DFT results

[r²SCAN+D3(BJ)] Al3Se2S, ultrathin sheet: conduction band minimum below the vacuum level = 3.83 eV
[PBEsol+SOC] ordered In0.5Ga0.5Se, ultrathin sheet (remark: doubtful): conduction band minimum below the vacuum level = 4.39 eV
[LDA+SOC] ordered MoS1.5Se0.5, ultrathin sheet (remark: doubtful): conduction band minimum below the vacuum level = 4.10 eV
[PBE0@PBE] ordered MoS0.5Se1.5, ultrathin sheet, in-plane ε_xx = ε_yy = +1.5% (remark: doubtful): conduction band minimum below the vacuum level = 3.72 eV
[HSEsol] CaCdCl4, sheet: conduction band minimum below the vacuum level = 3.43 eV
[DFT (PBEsol)] InScSTe2, ultrathin sheet, in-plane ε_xx = ε_yy = -1% (remark: doubtful): conduction band minimum below the vacuum level = 4.64 eV
[DFT (PBE)] ordered GaTe0.5Se0.5, ultrathin sheet, uniaxially strained by +4.5% along a shortest lattice vector (remark: doubtful): conduction band minimum below the vacuum level = 4.59 eV
[LDA+SOC] ordered W0.5Mo0.5S2, ultrathin sheet, in-plane ε_xx = ε_yy = +3%: conduction band minimum below the vacuum level = 4.74 eV
[optB88-vdW] Sn3PbS2Se2, ultrathin sheet, in-plane ε_xx = ε_yy = +0.75% (remark: doubtful): conduction band minimum below the vacuum level = 3.33 eV
[DFT (PBE)] HfS2 (hafnium(IV) sulfide), ultrathin sheet: conduction band minimum below the vacuum level = 5.11 eV
[PBE0@PBE] Sb3GaSe4Te2, ultrathin sheet, in-plane ε_xx = ε_yy = +6% (remark: doubtful): conduction band minimum below the vacuum level = 4.22 eV
[DFT-LDA] ZrNBr (zirconium nitride bromide), ultrathin sheet, in-plane ε_xx = ε_yy = -2%: conduction band minimum below the vacuum level = 4.86 eV
[DFT-LDA] ordered W0.5Mo0.5Se2, ultrathin sheet: conduction band minimum below the vacuum level = 4.02 eV
[HSE03] LaYGeI2, ultrathin sheet (remark: doubtful): conduction band minimum below the vacuum level = 4.22 eV
[DFT (PBE)] Sn2SiGeSe8, sheet: conduction band minimum below the vacuum level = 5.57 eV
[r²SCAN+rVV10] Hf3SnSe2S6, sheet: conduction band minimum below the vacuum level = 6.26 eV
[r2SCAN meta-GGA] BiSb3Se3Te3, ultrathin sheet, uniaxial strain ε_yy = +2%, y in-plane and ⊥ shortest lattice vector (remark: doubtful): conduction band minimum below the vacuum level = 4.71 eV
[PBE+D3(BJ)] Bi2Te3 (dibismuth tritelluride), ultrathin sheet: conduction band minimum below the vacuum level = 3.65 eV
[rev-vdW-DF2] PtPdS4, ultrathin sheet, in-plane ε_xx = ε_yy = +3%: conduction band minimum below the vacuum level = 5.19 eV
[HSE06@PBE] Sn2PtS4Se2, ultrathin sheet: conduction band minimum below the vacuum level = 4.65 eV
[MS2] GeBiInTe4, ultrathin sheet, uniaxially strained by +1.2% along a shortest lattice vector (remark: doubtful): conduction band minimum below the vacuum level = 5.07 eV
[HSE06 hybrid DFT] AsSbSeTe2, ultrathin sheet (remark: doubtful): conduction band minimum below the vacuum level = 3.98 eV
[r2SCAN meta-GGA] MoO2, sheet: conduction band minimum below the vacuum level = 5.87 eV
[DFT (PBEsol)] ScSnSbTe4, ultrathin sheet (remark: doubtful): conduction band minimum below the vacuum level = 3.83 eV